First-principles data

DFT-r2SCAN predicts that Ti8NiSr18O36 [C2/m] has a density of 5.08 g/cm³, an energy above competing phases of 0 meV/atom and a cohesive energy of 6.03 eV/atom. phonons alone in r²SCAN, at 300 K predicts that Ti2Ag5B2 [P-3m1] (spin-orbit: if heavy) has a phonon-limited resistivity at 300 K in r2SCAN, with any correction for spin-orbit coupling of 7.00 μΩ cm and a mean free path of electrons at 300 K in r2SCAN, with any correction for spin-orbit coupling of 24.6 nm. r²SCAN+rVV10 predicts that NbTeCl3OF4 [Cm] has a formation energy of -2.19 eV per atom. DFT-r2SCAN gives CaSiAs2 [Pna21] a bulk modulus of 51 GPa. r²SCAN+rVV10 predicts that Ga2SbTe [P-3m1] has a formation energy of -0.27 eV per atom. Boltzmann equation in r²SCAN gives ZnCu2SiSeS3 [Cm] a share of the lattice thermal conductivity that is tunnelling between modes at 300 K by the Boltzmann equation in r2SCAN of 1.75 %, a ratio of the best direction's lattice thermal conductivity to the worst's at 300 K by the Boltzmann equation in r2SCAN of 1.15, a lattice thermal conductivity in r2SCAN at 300 K in the worst direction of 6.40 W/(m K), a mean width of the phonons, as a share of their frequency, at 300 K by the Boltzmann equation in r2SCAN of 2.47 % and a mean lattice thermal conductivity at 300 K by the Boltzmann equation in r2SCAN of 6.72 W/(m K). DFT-r2SCAN gives Sm3O7P [C2/m] (remark: 4f moments left out) a magnetic moment of 0.00 μB per atom. r²SCAN+rVV10 gives the (100) surface of AgGeSbO5 [Pna21] a surface energy of 1.15 J/m². DFT-r2SCAN gives the (21-31) surface of Sc3B5C [P-62m] a surface energy of 2.61 J/m². DFT-r2SCAN gives the (001) surface plane of ReZr8 [C2/m] a surface energy of 1.58 J/m². DFT-r2SCAN predicts that CaLa3C6 [C2] has a magnetic moment of 0.00 μB per atom. DFT-r2SCAN predicts that Mg2BiSbO6 [R3] has a bulk modulus of 134 GPa. r²SCAN+rVV10 with the gap of HSE06, with independent particles gives Na3Se4 [P1] (gap: HSE06, wavelength: 193, period: 100, width: 30, height: 200) a film's refractive index n at 193 nm of 2.19 and a film's extinction coefficient k at 193 nm of 1.12. r²SCAN+rVV10 gives GeTe3 [P4/mmm] a spin polarisation of the current, negative for the minority spin of 0.00 %, a root-mean-square Fermi velocity of 15.89 10⁵ m/s, a lowest plasma frequency of any direction of 7.96 eV, a resistivity times mean free path of 12.4 10⁻¹⁶ Ω m², a resistivity times mean free path, along the best axis of 11.8 10⁻¹⁶ Ω m² and a resistivity times mean free path, along the worst axis of 12.8 10⁻¹⁶ Ω m². HSE06+D3 predicts that Ga4ZnSe5 [P-3m1] has a volume of 23.5 Å³ per atom. r²SCAN+U gives Pt2PdCuO4 [P2/m] a largest atomic moment of 0.54 μB, a magnetisation of 0.00 T, a size of the spin polarisation at Fermi level of 0.00 % and a lead of parallel spins over the best other order of -4 meV per magnetic atom. DFT-r2SCAN predicts that Li2InAlSi2 [I-42d] has an electronic permittivity by r2SCAN of 14.90. G₀W₀@r²SCAN (with r²SCAN's spin-orbit coupling added) predicts that Zr3GeO8 [I-42m] has a calculated least direct gap by G0W0 with spin-orbit coupling of 6.34 eV and a calculated excess of the least direct gap over the band gap by G0W0 with spin-orbit coupling of 0.19 eV. G₀W₀@r²SCAN predicts that Zr2CN [P4/mmm] has a lifetime of electrons at 2 eV by G0W0 of 10.0 fs, an inelastic mean free path of electrons at 2 eV by G0W0 of 8.8 nm, an inelastic mean free path of electrons at 5 eV by G0W0 of 1.3 nm, a lifetime of holes at 2 eV by G0W0 of 17.3 fs and an inelastic mean free path of holes at 2 eV by G0W0 of 10.2 nm. r²SCAN+U predicts that Ti4Fe3CaO12 [R3] has a shear modulus of 106 GPa and a Young's modulus of 272 GPa. r²SCANh predicts that Sn3CdGeTe3Se2 [P3m1] has a volume of 30.4 Å³ per atom. DFT-r2SCAN gives Be2TeSe [P-4m2] a lattice thermal conductivity along a at 300 K by the Boltzmann equation in r2SCAN of 48.22 W/(m K), a lattice thermal conductivity along b at 300 K by the Boltzmann equation in r2SCAN of 48.22 W/(m K), a lattice thermal conductivity along c at 300 K by the Boltzmann equation in r2SCAN of 36.98 W/(m K), a free path beyond which half of the heat is carried at 300 K by the Boltzmann equation in r2SCAN of 116.0 nm, a mean lattice thermal conductivity with one isotope of each element at 300 K by the Boltzmann equation in r2SCAN of 64.03 W/(m K) and a share of the heat-carrying phonons' scattering that is by four-phonon collisions at 300 K by the Boltzmann equation in r2SCAN of 6.0 %. at 2090 nm, r²SCAN carried to HSE06's gap by Miller's rule predicts that GaLiGeSe4 [I-4] (wavelength: 2090) has a largest phase-matched effective d at 2090 nm of 32.25 pm/V, a phase-matched d²/n³ at 2090 nm of 73.39 pm²/V², a powder's d at 2090 nm of 29.76 pm/V and a largest d for like polarisations at 2090 nm of 40.66 pm/V. Boltzmann equation in r²SCAN+rVV10 predicts that CuTeSeI [P21/c] (temperature: 300) has a mean lattice thermal conductivity at 300 K by the Boltzmann equation in r2SCAN of 1.13 W/(m K), a lattice thermal conductivity in its worst direction at 300 K by the Boltzmann equation in r2SCAN of 0.55 W/(m K), a ratio of the best direction's lattice thermal conductivity to the worst's at 300 K by the Boltzmann equation in r2SCAN of 3.22, a mean width of the phonons, as a share of their frequency, at 300 K by the Boltzmann equation in r2SCAN of 2.86 % and a share of the lattice thermal conductivity that is tunnelling between modes at 300 K by the Boltzmann equation in r2SCAN of 6.39 %.